Simulation summary

Formula, Symmetry, System, Theory, Remark, Result
Ru, -, (11-20) in-plane biaxial strain of -3.6%, GFN1-xTB (tight binding), -, energy difference ΔE with respect to the unstrained lattice 61.94 meV atom⁻¹; mean biaxial stress (tension positive) -20.69 GPa
ZrTiCl8, P2, (001) in-plane biaxial strain of +1%, PBE+D3(BJ), -, energy difference ΔE with respect to the unstrained lattice 0.273 meV atom⁻¹; mean biaxial stress (tension positive) 0.353 GPa
MnVP2, Pmn21, -2% uniaxial strain along [100], PET-MAD-S 1.6 (machine-learned potential), -, "energy difference ΔE with respect to the unstrained lattice 4.268 meV atom⁻¹; uniaxial stress (+ tensile, − compressive) -5.551 GPa"
MnZnO3, R32, (0001) in-plane biaxial strain of +3%, PET-OMat-S (machine-learned potential), -, energy difference ΔE with respect to the unstrained lattice 17.62 meV atom⁻¹; mean biaxial stress (tension positive) 8.966 GPa
In7NP6, Imm2, [010]–[001] shear strain: +3.6%, DFT-PBEsol, -, energy difference ΔE with respect to the unstrained lattice 4.253 meV atom⁻¹; σ_shear 1.593 GPa
AlNbO4, Pnc2, (100) in-plane biaxial strain of -2.25%, DFT (r2SCAN), -, energy difference ΔE with respect to the unstrained lattice 14.02 meV atom⁻¹; mean biaxial stress (tension positive) -10.25 GPa
ZrSn3S8, R-3m, +1.5% biaxial strain in the (0001) plane, DFT-PBE, -, energy difference ΔE with respect to the unstrained lattice 2.801 meV atom⁻¹; mean biaxial stress (tension positive) 1.187 GPa
Ba4SbNbS8, C2/m, -2.4% strain applied along the [010] axis, DFT-PBE, -, "energy difference ΔE with respect to the unstrained lattice 4.853 meV atom⁻¹; uniaxial stress (+ tensile, − compressive) -2.465 GPa"
wurtzite InAs, -, (0001) in-plane biaxial strain of -1%, DFT-PBE, -, energy difference ΔE with respect to the unstrained lattice 2.008 meV atom⁻¹; mean biaxial stress (tension positive) -1.092 GPa
LaCrGe3, P6_3/mmc, -1.5% strain applied along the [11-20] axis, PET-OMat-S (machine-learned potential), -, "energy difference ΔE with respect to the unstrained lattice 2.494 meV atom⁻¹; uniaxial stress (+ tensile, − compressive) -2.741 GPa"
KNaI2, R-3m, (0001) in-plane biaxial strain of -1.5%, DFT (r2SCAN), -, energy difference ΔE with respect to the unstrained lattice 1.279 meV atom⁻¹; mean biaxial stress (tension positive) -0.378 GPa
m-ZrO2, -, "ε_biax = -2.25% in the (010) plane, all other strains zero", PET-OMat-S (machine-learned potential), -, energy difference ΔE with respect to the unstrained lattice 13.00 meV atom⁻¹; mean biaxial stress (tension positive) -7.647 GPa
In2YAl3N6, Cm, "ε_biax = +1% in the (001) plane, all other strains zero", PET-OMat-S (machine-learned potential), -, energy difference ΔE with respect to the unstrained lattice 2.772 meV atom⁻¹; mean biaxial stress (tension positive) 3.235 GPa
TiPt2NiSi4, Pm, +1.5% strain applied along the [010] axis, MACE-MPA-0 (machine-learned potential), -, "energy difference ΔE with respect to the unstrained lattice 0.679 meV atom⁻¹; uniaxial stress (+ tensile, − compressive) 0.987 GPa"
tetragonal PbTiO3, P4mm, +0.8% uniaxial strain along [110], DFT (LDA), -, "energy difference ΔE with respect to the unstrained lattice 0.578 meV atom⁻¹; uniaxial stress (+ tensile, − compressive) 1.846 GPa"
LaAgOS, P3m1, (0001) in-plane biaxial strain of -0.8%, DFT-PBE, -, energy difference ΔE with respect to the unstrained lattice 2.225 meV atom⁻¹; mean biaxial stress (tension positive) -1.901 GPa
Li2CdZnP2, R3m, +2% biaxial strain in the (0001) plane, DFT-PBEsol, -, energy difference ΔE with respect to the unstrained lattice 5.462 meV atom⁻¹; mean biaxial stress (tension positive) 2.613 GPa
Si2GeO6, C222, -1% biaxial strain in the (010) plane, DFT (LDA), -, energy difference ΔE with respect to the unstrained lattice 1.609 meV atom⁻¹; mean biaxial stress (tension positive) -1.675 GPa
La2Y3LuO9, Cm, (100) in-plane biaxial strain of -2%, SevenNet-0 (machine-learned potential), -, energy difference ΔE with respect to the unstrained lattice 8.605 meV atom⁻¹; mean biaxial stress (tension positive) -4.668 GPa
MnCoSn2O6, R3, (0001) in-plane biaxial strain of -1.5%, CHGNet 0.3.0 (machine-learned potential), not the ground state, energy difference ΔE with respect to the unstrained lattice 2.977 meV atom⁻¹; mean biaxial stress (tension positive) -2.647 GPa
YSc2InN4, I4/mmm, [110]–[001] shear strain: +6.75%, DFT (r2SCAN), -, energy difference ΔE with respect to the unstrained lattice 24.39 meV atom⁻¹; σ_shear 9.129 GPa
K2AuAs, Cmcm, (001) in-plane biaxial strain of +2%, PET-MAD-S 1.6 (machine-learned potential), -, energy difference ΔE with respect to the unstrained lattice 3.050 meV atom⁻¹; mean biaxial stress (tension positive) 0.732 GPa
LiAuI4, P2_1/c, (001) in-plane biaxial strain of +1%, PET-OMAD-S+D3(BJ) (machine-learned potential), -, energy difference ΔE with respect to the unstrained lattice 0.671 meV atom⁻¹; mean biaxial stress (tension positive) 0.354 GPa
RbLuSe2, R-3m, [11-20]–[1-100] shear strain: +4.5%, revPBE+D3, -, energy difference ΔE with respect to the unstrained lattice 5.456 meV atom⁻¹; σ_shear 1.274 GPa